With r2SCAN, we obtain for Hf6FePt2 (Amm2) a free-carrier plasma frequency of 2.43 eV, a root mean square (RMS) electron velocity on the Fermi surface of 2.20 ×10⁵ m/s, a λ × ρ0 of 20.6 ×10⁻¹⁶ Ω m², a lowest plasma frequency ωp of 1.62 eV, an ωp,max of 3.44 eV and a product of bulk resistivity and mean free path (ρ0λ) along the optimal axis of 11.1 ×10⁻¹⁶ Ω m². Calculations on BaPd5As2 (Immm) with r2SCAN yield a reflectivity for light of wavelength 450 nm of 43 %, a reflectivity for light of wavelength 550 nm of 44 %, a reflectivity for light of wavelength 633 nm of 44 % and a reflectivity for light of wavelength 650 nm of 44 %. Calculations on pyrite-type MgTe2 (Pa-3) with r²SCAN+rVV10 yield a Vzz at the Mg nucleus of 0.22 ×10²¹ V/m², an EFG asymmetry (Mg) of 0.00, a modulus of the magnesium nuclear quadrupole coupling e²Qq/h of 1.04 MHz, a highest-frequency Mg NQR line of 0.311 MHz, a Vzz at the Te nucleus of 72.5 ×10²¹ V/m² and an EFG asymmetry (Te) of 0.00. With r2SCAN, we obtain for Tl2Zr(PO4)2 (P-3) an electron DOS mass mde of 2.2 m₀, a CB effective density of states at room temperature of 8.1e+19 cm^-3, a spacing of the two lowest CBs of 0.69 eV, an effective mass of a hole (m*h) of 4.9 m₀, a hole DOS mass mdh of 12 m₀ and an effective valence band density of states (300 K) of 1.1e+21 cm^-3. With r2SCAN, we obtain for MgAu6Sn (P4/mmm) a resistivity × MFP, worst axis of 12.4 ×10⁻¹⁶ Ω m². Calculations on Nb3Al3N (Fd-3m) with r2SCAN yield a density of states at the Fermi energy of 0.45 per eV per atom. Calculations on Sc6Co5Cu (Immm) with r2SCAN yield an elastic constant C44 of 60.4 GPa, an elastic constant C55 of 64.0 GPa and an elastic constant C66 of 59.9 GPa. With r2SCAN, we obtain for NbFeNiIr (Pmmm) (remark: metallic, and in good metals electrons carry most of the heat) a ratio of bulk modulus to shear modulus of 1.96, a P-wave velocity VP of 5.62 km/s, a transverse acoustic velocity of 3.09 km/s, a mean acoustic wave velocity of 3.45 km/s, a Debye characteristic temperature of 432 K and a κph,min of 1.2 W/(m·K). Calculations on LiCaCrF6 (P312) with r²SCAN with spin–orbit coupling yield a magnetic anisotropy constant K of 0.021 MJ/m³, an anisotropy energy E_ani of 0.014 meV per magnetic atom and a spin contribution to the magnetization of 0.32 T. Calculations on CaMg9Ag3 (C2/m) with r2SCAN yield an unscreened plasma energy of the conduction electrons of 5.14 eV, a lowest principal unscreened plasma frequency of 5.02 eV, a lowest plasmon energy ħω_pl of 9.52 eV, a −ε′/ε″ (633 nm) of 1.5, a solar absorptivity of the opaque material of 19 % and a visible light transmission (VLT) through a 10 nm film of 30 %. Calculations on RbK2MgBr5 (Immm) with HSE06 yield a calculated smallest direct gap of 5.04 eV and a calculated Eg (with SOC) of 4.98 eV. With r2SCAN, we obtain for Ta4Ru5Ge (P4/mmm) a Vzz at the Ge nucleus of -3.92 ×10²¹ V/m², an EFG asymmetry (Ge) of 0.00, a modulus of the germanium nuclear quadrupole coupling e²Qq/h of 18.6 MHz and a highest-frequency Ge NQR line of 3.10 MHz.